Calculated properties

the gas-phase dissociation AlH2(AsH3)⁺ → AlH(AsH3) + H⁺ was studied in ωB97M-V//ωB97X-D3(BJ) (remark: not checked against measurements), where its dissociation energy D_0 equals 9.79 eV.
Ta2N (space group P-3m1) ((11-20) top surface, current in that plane and perpendicular to [0001], single crystal with fully diffuse surfaces) was studied in r²SCAN + a Boltzmann size-effect model (remark: not checked against measurements; its bulk resistivity comes from a calculation that missed its lab check), where its electrical resistivity at T = 295 K for a square cross-section interconnect line with 5 nm width equals 46.5 μΩ·cm, its electrical resistivity at T = 295 K for a square cross-section interconnect line with 10 nm width equals 34.0 μΩ·cm and its electrical resistivity at T = 295 K for a square cross-section interconnect line with 20 nm width equals 27.8 μΩ·cm.
Within HSEsol, the hafnium self-interstitial (Hf(i)) in baddeleyite-type HfO2 (in its lowest form at each charge) (remark: not checked against measurements) is found to have a ΔV_rel (q = +2, EF = EV) of 14.0 Å3, a charge-state +2 relaxation volume, Fermi level pinned to the conduction band edge of 17.6 Å3, a ∂E^f/∂ε_biax, (001) plane, tensile ε > 0, q = +2, EF = VBM of -165 meV/% and a dE_f/dε (uniaxial stress ∥ [100], tensile ε > 0, q = +2, EF = E_VBM) of 0 meV/%.
NbO2 (space group I41/a) was studied in RPBE//rev-vdW-DF2 (remark: not checked against measurements), where its ΔHf equals -2.35 eV per atom. Experimentally, NbO2 (deformed rutile, I41/a) has a formation enthalpy of -190.4 kcal/mol, or -2.752 eV/atom (298.15 K, third-law analysis of data at 1673-1823 K, H2 reduction equilibrium).
Within LAK + Boltzmann transport with a constant relaxation time, B2 ZnLa (r2SCAN structure) (remark: the same calculation in r2SCAN missed its lab check on Hall coefficients for a constant mean free path; the lattice has imaginary phonons at 295 K in one or more functionals) is found to have an ordinary Hall effect (OHE) coefficient at 295 K (weak field, negative for electrons) of -2.63 ×10⁻¹⁰ m³/C.
A silver interstitial defect (Ag(i)) in beta-Si3N4 (space group P6_3/m) (net spin 1 μB at charge -2 and 0 μB at charge -3) was studied in HISS (remark: one charge is never the lowest (negative U); this method missed its lab check), where its trap level Et − Ev (3-/2-) equals 5.89 eV and its trap depth Ec − Et (3-/2-) equals 0.73 eV.
the surface reaction H2* + F* → HF* + H* on the Ru(0001) surface was studied in rev-vdW-DF2 (remark: this method missed its lab check), where its reaction barrier referenced to the separately adsorbed reactants equals 0.42 eV.
loss of F⁺ from gas-phase C2F4⁺ leaving neutral C2F3 (parent molecule: tetrafluoroethylene) was studied in ωB97M-V//ωB97X-D3(BJ) (remark: not checked against measurements), where its dissociation energy D_0 equals 13.15 eV.
Tellurium at the oxygen position (Te(O)) in β-Ga2O3 (space group C2/m) (on the O site with 3 Ga neighbours at a mean 1.91 Å, net spin 0 μB at charge +6 and 1 μB at charge +5, in a metastable form at charge +6) was studied in r²SCAN (remark: it has rearranged away from the named sites; the same atoms are lower as another defect; one charge is never the lowest (negative U); an unsure charge correction), where its ΔQ in the one-dimensional configuration coordinate diagram (+6/+5) equals 3.69 amu^½ Å and its max. atomic displacement, +6/+5 equals 0.43 Å.
A carbon interstitial defect (C(i)) in cubic AlCo (space group Pm-3m) (most stable site, C next to 2 Co and 4 Al) was studied in r²SCAN (remark: run without spin, though r2SCAN would give the crystal moments; rough, from a coarse k-mesh), where its trace of the relaxation volume tensor equals 11.3 Å3.
Within DD-RSH-CAM, a gold interstitial defect (Au(i)) in polar orthorhombic ZrO2 (remark: a lower state may be missing; spin-orbit coupling matters here, and is left out; the carriers may be the host's own; less sure for a partly filled d or f shell; a charge may not be stable; this method missed its lab check) is found to have a trap level Et − Ev (3+/4+) of 1.12 eV, a trap depth Ec − Et (3+/4+) of 5.34 eV, a trap level Et − Ev (2+/3+) of 2.39 eV, a trap depth Ec − Et (2+/3+) of 4.08 eV, a trap level Et − Ev (+/2+) of 2.52 eV and a trap depth Ec − Et (+/2+) of 3.95 eV.
an extra Ba atom in amorphous Si3N4 (Fermi level at mid-gap) was studied in DD-PBE0 on r²SCAN geometries (remark: not checked against measurements; a learned potential made the glass; no lower charge was tried; the guest binds to a flaw of the glass in some cells), where its stable charge state q equals 0.00 e.
The reaction Hthd → C11H19O2* + H* (by C-H scission, with the H going to the surface's N; Hthd = 2,2,6,6-tetramethyl-3,5-heptanedione (enol)) on clean (100) surface of TiN (1.78 nm² cell) was studied in r²SCAN+rVV10, where its H–N bond length of the newly formed bond in the product equals 1.05 Å.
Within ωB97M-V//ωB97X-D3(BJ), gaseous RhBr2⁺ (cation of: rhodium dibromide) (remark: a ground state's spin is unsure) is found to have a 2S+1 (ground state) of 3.
Within PBE0-D3(BJ)//ωB97X-D3(BJ), the gas-phase dissociative ionization e⁻ + GeH3(SMe) → GeH3 + SMe⁺ + 2 e⁻ (remark: not checked against measurements) is found to have a thermochemical onset at 0 K of 12.21 eV.
Within HSE, near-interfacial V_O in an amorphous HfO2/InGa3Zn2O8 bilayer, both layers amorphous (4.4 Å into the amorphous HfO2 from interface 1, at a site bonded to 3 Hf) (remark: one site in one model; one charge is only metastable; the defect moves or rebonds away from this site; a lower structure may be missing; this method missed its lab check; includes rebonding) is found to have a ΔQ = (Σ mi ΔR_i²)^½ between charge states +2 and 0 of 22.1 amu^½ Å.